- RuO2 (space group P42/mnm), +1% uniaxial strain along [001], other dimensions held: DFT (PBE) density of states within about 0.2 eV of the Fermi level 0.546 states/eV per atom
- WHfS3Te (space group P3m1), at 0.5 GPa: AM05 density of states within about 0.2 eV of the Fermi level 0.400 states/eV per atom